compound & space group & experiment & method & remark & result \\
\hline
MgCr$_2$HfS$_6$ & R3 & - & HSE06 & - & calculated least direct gap 1.80 eV; calculated band gap with spin-orbit coupling 1.47 eV \\
Rb$_3$Ho$_3$PaS$_8$ & R$\bar{3}$m & - & HSE06 & 4f levels left out & calculated least direct gap 1.85 eV \\
SnGe$_2$F$_8$ & C2/m & - & HSE06 & - & calculated least direct gap 4.79 eV; calculated band gap with spin-orbit coupling 4.68 eV; calculated least direct gap with spin-orbit coupling 4.79 eV \\
Y$_2$O$_2$Te (yttrium oxytelluride) & I4/mmm & - & HSE06 & - & calculated least direct gap 3.03 eV; calculated band gap with spin-orbit coupling 1.63 eV; calculated least direct gap with spin-orbit coupling 2.76 eV \\
cubic double perovskite Sr$_2$ScTaO$_6$ & - & - & HSE06 & - & calculated least direct gap 4.78 eV; calculated band gap with spin-orbit coupling 4.71 eV; calculated least direct gap with spin-orbit coupling 4.71 eV \\
CaGe$_2$VO$_7$ & C2 & - & HSE06 & - & calculated least direct gap 3.26 eV \\
InAl$_3$(BO$_3$)$_4$ & R32 & - & r2SCAN & - & calculated least direct gap 3.78 eV \\
Cs$_2$IrBr$_6$ & Fm$\bar{3}$m & - & HSE06 & - & calculated least direct gap 1.25 eV \\
Sr2RhRuO8 & P1 & - & HSE06 & - & calculated least direct gap 1.49 eV \\
C12S2Cl10 & C2/c & - & HSE06 & - & calculated least direct gap 3.64 eV; calculated band gap with spin-orbit coupling 3.52 eV \\
Ca$_2$Br$_3$Cl & C2/m & - & HSE06 & - & calculated least direct gap 6.01 eV; calculated band gap with spin-orbit coupling 5.80 eV \\
Rb2BaIrO5 & Immm & - & r2SCAN & - & calculated least direct gap 0.77 eV; calculated band gap with spin-orbit coupling 0.56 eV \\
GaAl$_2$P$_3$ & Cc & - & HSE06 & - & calculated least direct gap 2.63 eV; calculated band gap with spin-orbit coupling 2.27 eV \\
RbKAuI & R3m & - & HSE06 & - & calculated least direct gap 3.43 eV; calculated band gap with spin-orbit coupling 3.25 eV; calculated least direct gap with spin-orbit coupling 3.37 eV \\
MgSn2O3 & Pnma & - & HSE06 & - & calculated least direct gap 2.03 eV; calculated band gap with spin-orbit coupling 1.61 eV; calculated least direct gap with spin-orbit coupling 2.01 eV \\
La$_2$S$_3$ (lanthanum sesquisulfide) & Pnma & La2S3 (γ, Th3P4-defect structure, I-43d): optical gap 2.9 eV & r2SCAN+rVV10 & - & calculated least direct gap 1.11 eV \\